{"formula": "Re6 cluster on freestanding monolayer MoS2 with one in 16 top S atoms missing", "case": "lowest form found, unreacted with the surface", "xc": "HSE06+D3(BJ)//r2SCAN+rVV10", "remark": "the same calculation in r2SCAN+rVV10 missed its lab check; each separated part has a vacancy of its own; rests on an intact structure that is metastable against reacting with the surface", "E_frag (4 + 2 atoms, fragments adsorbed) [eV]": 1.41}